Simulation summary

Crystal & System & Functional & Remark & Result \\
\hline
isolated system of one neutral phosphorus atom and one neutral krypton atom & lowest state found, E(AB) − E(A) − E(B) & scalar-relativistic MP2 & not checked against measurements & interatomic potential at 3 Å 0.271 eV; interatomic potential at 3.25 Å 0.109 eV; interatomic potential at 3.5 Å 0.035 eV \\
isolated system of one neutral gallium atom and one neutral platinum atom & lowest state found, E(AB) − E(A) − E(B) & scalar-relativistic CCSD(T) & not checked against measurements; lacks spin-orbit coupling, which matters here & interatomic potential at 1 Å 186.2 eV; interatomic potential at 1.1 Å 117.0 eV; interatomic potential at 1.2 Å 72.42 eV; interatomic potential at 1.3 Å 44.11 eV; interatomic potential at 1.4 Å 26.08 eV; interatomic potential at 1.5 Å 14.56 eV \\
isolated system of one neutral helium atom and one neutral arsenic atom & lowest state found, E(AB) − E(A) − E(B) & scalar-relativistic PBE0 & not checked against measurements & interatomic potential at 2.2 Å 0.523 eV; interatomic potential at 2.4 Å 0.282 eV; interatomic potential at 2.6 Å 0.150 eV; interatomic potential at 2.8 Å 0.078 eV; interatomic potential at 3 Å 0.039 eV \\
isolated system of one neutral phosphorus atom and one neutral iodine atom & lowest state found, E(AB) − E(A) − E(B) & scalar-relativistic CCSD(T) & not checked against measurements & interatomic potential at 1.6 Å 12.04 eV; interatomic potential at 1.8 Å 3.265 eV; interatomic potential at 2 Å -0.504 eV; interatomic potential at 2.2 Å -1.897 eV \\
isolated system of one neutral fluorine atom and one neutral lead atom & lowest state found, E(AB) − E(A) − E(B) & scalar-relativistic ωB97M-V & not checked against measurements; lacks spin-orbit coupling, which matters here & interatomic potential at 1.5 Å 2.964 eV; interatomic potential at 1.6 Å -0.549 eV; interatomic potential at 1.8 Å -3.813 eV \\
isolated system of one neutral hydrogen atom and one neutral neon atom & lowest state found, E(AB) − E(A) − E(B) & scalar-relativistic MP2 & not checked against measurements & interatomic potential at 0.05 Å 2137.6 eV; interatomic potential at 0.07 Å 1381.4 eV; interatomic potential at 0.1 Å 843.0 eV; interatomic potential at 0.125 Å 604.0 eV; interatomic potential at 0.15 Å 450.4 eV; interatomic potential at 0.2 Å 268.1 eV \\
isolated system of one neutral nitrogen atom and one neutral scandium atom & lowest state found, E(AB) − E(A) − E(B) & scalar-relativistic MP2 & not checked against measurements & interatomic potential at 1 Å 18.43 eV; interatomic potential at 1.1 Å 8.900 eV; interatomic potential at 1.2 Å 3.186 eV; interatomic potential at 1.3 Å -0.376 eV; interatomic potential at 1.4 Å -2.596 eV \\
isolated system of one neutral copper atom and one neutral gallium atom & lowest state found, E(AB) − E(A) − E(B) & scalar-relativistic ωB97M-V & not checked against measurements & interatomic potential at 1.2 Å 36.26 eV; interatomic potential at 1.3 Å 22.26 eV; interatomic potential at 1.4 Å 13.48 eV; interatomic potential at 1.5 Å 7.799 eV; interatomic potential at 1.6 Å 4.136 eV; interatomic potential at 1.8 Å 0.221 eV \\
an isolated pair of neutral Sn and Te atoms & lowest electronic state found, relative to the separate atoms & scalar-relativistic LDA & not checked against measurements & interatomic potential at 1.4 Å 50.67 eV; interatomic potential at 1.5 Å 32.55 eV; interatomic potential at 1.6 Å 20.24 eV; interatomic potential at 1.8 Å 5.856 eV; interatomic potential at 2 Å -0.980 eV; interatomic potential at 2.2 Å -3.997 eV \\
isolated system of one neutral magnesium atom and one neutral sulfur atom & lowest state found, E(AB) − E(A) − E(B) & scalar-relativistic PBE0 & not checked against measurements & interatomic potential at 0.4 Å 933.9 eV; interatomic potential at 0.45 Å 719.1 eV; interatomic potential at 0.5 Å 538.7 eV; interatomic potential at 0.6 Å 302.0 eV; interatomic potential at 0.7 Å 178.5 eV; interatomic potential at 0.8 Å 111.4 eV \\
isolated system of one neutral krypton atom and one neutral rhenium atom & lowest state found, E(AB) − E(A) − E(B) & scalar-relativistic PBE0 & not checked against measurements; lacks spin-orbit coupling, which matters here & interatomic potential at 1.8 Å 9.062 eV; interatomic potential at 2 Å 4.539 eV; interatomic potential at 2.2 Å 2.355 eV; interatomic potential at 2.4 Å 1.323 eV; interatomic potential at 2.6 Å 0.787 eV; interatomic potential at 2.8 Å 0.479 eV \\
isolated system of one neutral carbon atom and one neutral selenium atom & lowest state found, E(AB) − E(A) − E(B) & scalar-relativistic LDA & not checked against measurements & interatomic potential at 0.4 Å 838.5 eV; interatomic potential at 0.45 Å 598.6 eV; interatomic potential at 0.5 Å 436.8 eV; interatomic potential at 0.6 Å 247.2 eV; interatomic potential at 0.7 Å 149.3 eV; interatomic potential at 0.8 Å 91.41 eV \\
an isolated pair of neutral Li and Pb atoms & lowest electronic state found, relative to the separate atoms & scalar-relativistic CCSD(T) & not checked against measurements & interatomic potential at 0.4 Å 797.1 eV; interatomic potential at 0.45 Å 578.0 eV; interatomic potential at 0.5 Å 429.8 eV; interatomic potential at 0.6 Å 253.5 eV \\
isolated system of one neutral cobalt atom and one neutral platinum atom & lowest state found, E(AB) − E(A) − E(B) & scalar-relativistic r2SCAN & not checked against measurements & interatomic potential at 0.8 Å 419.3 eV; interatomic potential at 0.9 Å 245.6 eV \\
isolated system of one neutral lithium atom and one neutral niobium atom & lowest state found, E(AB) − E(A) − E(B) & scalar-relativistic CCSD(T) & not checked against measurements & interatomic potential at 1.4 Å 4.928 eV; interatomic potential at 1.5 Å 3.467 eV; interatomic potential at 1.6 Å 2.555 eV; interatomic potential at 1.8 Å 0.808 eV; interatomic potential at 2 Å -0.313 eV \\
an isolated pair of neutral H and Ag atoms & lowest electronic state found, relative to the separate atoms & scalar-relativistic PBE0 & not checked against measurements & interatomic potential at 0.6 Å 56.54 eV; interatomic potential at 0.7 Å 31.15 eV; interatomic potential at 0.8 Å 17.26 eV; interatomic potential at 0.9 Å 9.261 eV; interatomic potential at 1 Å 4.481 eV; interatomic potential at 1.1 Å 1.567 eV \\
isolated system of one neutral palladium atom and one neutral indium atom & lowest state found, E(AB) − E(A) − E(B) & scalar-relativistic Hartree-Fock & not checked against measurements & interatomic potential at 1.4 Å 47.32 eV; interatomic potential at 1.5 Å 30.31 eV; interatomic potential at 1.6 Å 19.16 eV; interatomic potential at 1.8 Å 7.195 eV; interatomic potential at 2 Å 2.174 eV; interatomic potential at 2.2 Å 0.159 eV \\
an isolated pair of neutral Be and In atoms & lowest electronic state found, relative to the separate atoms & scalar-relativistic ωB97M-V & not checked against measurements & interatomic potential at 0.4 Å 794.3 eV; interatomic potential at 0.45 Å 584.0 eV; interatomic potential at 0.5 Å 442.5 eV; interatomic potential at 0.6 Å 267.3 eV; interatomic potential at 0.7 Å 161.5 eV; interatomic potential at 0.8 Å 99.01 eV \\
an isolated pair of neutral C and Pb atoms & lowest electronic state found, relative to the separate atoms & scalar-relativistic CCSD(T) & not checked against measurements; lacks spin-orbit coupling, which matters here & interatomic potential at 1.4 Å 7.044 eV; interatomic potential at 1.5 Å 3.065 eV; interatomic potential at 1.6 Å 0.609 eV; interatomic potential at 1.8 Å -1.715 eV; interatomic potential at 2 Å -2.622 eV \\
isolated system of one neutral silicon atom and one neutral indium atom & lowest state found, E(AB) − E(A) − E(B) & scalar-relativistic PBE0 & not checked against measurements & interatomic potential at 0.6 Å 744.5 eV; interatomic potential at 0.7 Å 460.3 eV; interatomic potential at 0.8 Å 284.2 eV; interatomic potential at 0.9 Å 174.3 eV; interatomic potential at 1 Å 108.9 eV; interatomic potential at 1.1 Å 69.88 eV \\
isolated system of one neutral chlorine atom and one neutral krypton atom & lowest state found, E(AB) − E(A) − E(B) & scalar-relativistic CCSD(T) & not checked against measurements & interatomic potential at 2.6 Å 0.304 eV; interatomic potential at 2.8 Å 0.124 eV \\
isolated system of one neutral copper atom and one neutral antimony atom & lowest state found, E(AB) − E(A) − E(B) & scalar-relativistic LDA & not checked against measurements & interatomic potential at 0.7 Å 676.8 eV; interatomic potential at 0.8 Å 414.1 eV; interatomic potential at 0.9 Å 258.0 eV; interatomic potential at 1 Å 158.8 eV; interatomic potential at 1.1 Å 97.55 eV; interatomic potential at 1.2 Å 60.29 eV \\
isolated system of one neutral germanium atom and one neutral tin atom & lowest state found, E(AB) − E(A) − E(B) & scalar-relativistic CCSD(T) & not checked against measurements & interatomic potential at 0.8 Å 472.1 eV; interatomic potential at 0.9 Å 287.4 eV; interatomic potential at 1 Å 175.0 eV; interatomic potential at 1.1 Å 108.1 eV; interatomic potential at 1.2 Å 67.96 eV; interatomic potential at 1.3 Å 43.18 eV \\
isolated system of one neutral palladium atom and one neutral rhenium atom & lowest state found, E(AB) − E(A) − E(B) & scalar-relativistic ωB97M-V & not checked against measurements & interatomic potential at 0.4 Å 7759.3 eV; interatomic potential at 0.45 Å 5364.5 eV; interatomic potential at 0.5 Å 3794.3 eV; interatomic potential at 0.6 Å 2049.2 eV; interatomic potential at 0.7 Å 1172.9 eV; interatomic potential at 0.8 Å 682.6 eV \\
isolated system of one neutral cobalt atom and one neutral tantalum atom & lowest state found, E(AB) − E(A) − E(B) & scalar-relativistic LDA & not checked against measurements; lacks spin-orbit coupling, which matters here & interatomic potential at 1 Å 120.9 eV; interatomic potential at 1.1 Å 68.69 eV; interatomic potential at 1.2 Å 37.48 eV; interatomic potential at 1.3 Å 18.73 eV; interatomic potential at 1.4 Å 7.685 eV; interatomic potential at 1.5 Å 1.317 eV \\
isolated system of one neutral copper atom and one neutral palladium atom & lowest state found, E(AB) − E(A) − E(B) & scalar-relativistic r2SCAN & not checked against measurements & interatomic potential at 0.7 Å 589.6 eV; interatomic potential at 0.8 Å 347.5 eV; interatomic potential at 0.9 Å 213.5 eV; interatomic potential at 1 Å 133.2 eV; interatomic potential at 1.1 Å 83.18 eV; interatomic potential at 1.2 Å 51.75 eV \\
an isolated pair of neutral Ge and Ta atoms & lowest electronic state found, relative to the separate atoms & scalar-relativistic r2SCAN & not checked against measurements; lacks spin-orbit coupling, which matters here & interatomic potential at 1 Å 175.5 eV; interatomic potential at 1.1 Å 110.2 eV; interatomic potential at 1.2 Å 69.61 eV; interatomic potential at 1.3 Å 44.10 eV; interatomic potential at 1.4 Å 27.92 eV; interatomic potential at 1.5 Å 17.26 eV \\
isolated system of one neutral zinc atom and one neutral selenium atom & lowest state found, E(AB) − E(A) − E(B) & scalar-relativistic PBE0 & not checked against measurements & interatomic potential at 0.25 Å 10366.8 eV; interatomic potential at 0.3 Å 6831.5 eV; interatomic potential at 0.35 Å 4503.0 eV; interatomic potential at 0.4 Å 3094.3 eV; interatomic potential at 0.45 Å 2217.9 eV; interatomic potential at 0.5 Å 1619.8 eV \\
isolated system of one neutral copper atom and one neutral yttrium atom & lowest state found, E(AB) − E(A) − E(B) & scalar-relativistic Hartree-Fock & not checked against measurements & interatomic potential at 2 Å 2.702 eV; interatomic potential at 2.2 Å 1.386 eV \\
isolated system of one neutral hydrogen atom and one neutral manganese atom & lowest state found, E(AB) − E(A) − E(B) & scalar-relativistic r2SCAN & not checked against measurements & interatomic potential at 0.25 Å 392.7 eV; interatomic potential at 0.3 Å 261.5 eV; interatomic potential at 0.35 Å 178.3 eV; interatomic potential at 0.4 Å 124.3 eV; interatomic potential at 0.45 Å 88.48 eV; interatomic potential at 0.5 Å 64.24 eV \\
an isolated pair of neutral Rb and Tl atoms & lowest electronic state found, relative to the separate atoms & scalar-relativistic r2SCAN & not checked against measurements; lacks spin-orbit coupling, which matters here & interatomic potential at 1.1 Å 175.1 eV; interatomic potential at 1.2 Å 116.7 eV; interatomic potential at 1.3 Å 79.28 eV; interatomic potential at 1.4 Å 54.64 eV; interatomic potential at 1.5 Å 38.07 eV; interatomic potential at 1.6 Å 26.77 eV \\
an isolated pair of neutral K atoms & lowest electronic state found, relative to the separate atoms & scalar-relativistic PBE0 & not checked against measurements & interatomic potential at 0.2 Å 7123.0 eV; interatomic potential at 0.25 Å 4581.8 eV; interatomic potential at 0.3 Å 3085.2 eV; interatomic potential at 0.35 Å 2118.9 eV; interatomic potential at 0.4 Å 1509.0 eV; interatomic potential at 0.45 Å 1112.1 eV \\